First-principles data

* clean Ir(111) surface, surface Ir atom (bonded to 9 Ir, and to Ta of the adsorbate; 0.1 Å above the adsorbate-free surface's top heavy atom) beside intact adsorbed Ta(NtBu)(NEt2)3, θ = 0.63 nm⁻²: r²SCAN ΔSCF on r²SCAN+rVV10 geometries (remark: its lab check passed, but had no case like this) BE(Ir 4f7/2) relative to the Fermi edge with single-line experimental calibration 60.45 eV, Ir 4f7/2 binding energy shift relative to the substrate peak -0.36 eV, Ir 4f7/2 XPS shift due to initial-state effects, measured from the substrate's own peak -0.54 eV, final-state relaxation term in BE(Ir 4f7/2) − BE(substrate Ir 4f7/2) 0.18 eV